Calculations on a surface Hf atom (bonded to 6 O, and to Cl of the adsorbate; 1.8 Å below the adsorbate-free surface's top heavy atom) beside intact adsorbed SiMe2Cl2 on hydroxylated monoclinic HfO2(-111), with 2.3 terminal OH and 2.3 bridging OH per nm² (coverage 0.76 per nm²) with r²SCAN ΔSCF on r²SCAN+rVV10 geometries (remark: its lab check passed, but had no case like this; partly dissociated, with a bond stretched by over 18%; at best metastable, as a reacted form is lower; less sure for a transition metal in a compound) yield a core-level Hf 4f7/2 binding-energy shift (relative to the substrate's own line) of 0.09 eV, an initial-state part of the Hf 4f7/2 shift (relative to the substrate's own line) of 0.07 eV and a final-state (screening) part of the Hf 4f7/2 shift (relative to the substrate's own line) of 0.02 eV.